{"compound": "Zr4TiN5", "space_group": "I4/m", "method": "r2SCAN", "net moment [μB/atom]": 0.00}
{"compound": "UNTe", "space_group": "P4/nmm", "method": "r2SCAN", "net moment [μB/atom]": 0.67}
{"compound": "Zr₇SiAs₆", "space_group": "#148", "method": "r2SCAN", "net moment [μB/atom]": 0.00}
{"compound": "BaAu2Te2", "space_group": "Fmmm", "method": "r2SCAN+rVV10", "net moment [μB/atom]": 0.00}
{"compound": "Tc₂NiO₈", "space_group": "#147", "method": "r2SCANh", "remark": "the magnetic order is undecided", "net moment [μB/atom]": 0.18}
{"compound": "IrCa₃O₆", "space_group": "#148", "method": "r2SCAN", "net moment [μB/atom]": 0.00}
{"compound": "NbOsIrZn", "space_group": "F-43m", "method": "r2SCAN", "net moment [μB/atom]": 0.00}
{"compound": "Bi₈Pb₄TlNi₄", "space_group": "#4", "method": "r2SCAN", "net moment [μB/atom]": 0.00}
{"compound": "Hf₃TiGe₇TcF₃₂", "space_group": "#8", "method": "optB88-vdW", "remark": "the magnetic order is undecided", "net moment [μB/atom]": 0.11}
{"compound": "Bi₃AsO₆", "space_group": "#12", "method": "r2SCAN", "net moment [μB/atom]": 0.00}
{"compound": "BeMn₁₆Ca₇As₁₆", "space_group": "#6", "method": "r2SCAN", "net moment [μB/atom]": 0.00}
{"compound": "SnIn₂Rh", "space_group": "#136", "method": "r2SCAN+rVV10", "net moment [μB/atom]": 0.00}